With MACE-MPA-0 (machine-learned potential), we obtain for trigonal H1 In1 Sn1 Sr1 (P3m1) (remark: without LO-TO splitting) a highest phonon wavenumber at q = 0 (without LO–TO splitting) of 1000 1/cm.